DFT results

DFT-PBEsol predicts that a zinc-for-boron substitution in CaB$_{2}$H$_{8}$ (space group P4$_{2}$/m) (25% Zn substitution) has a computed largest Eg near the Fermi energy of 2.020 eV and a computed highest occupied to lowest unoccupied eigenvalue gap of 0.000 eV.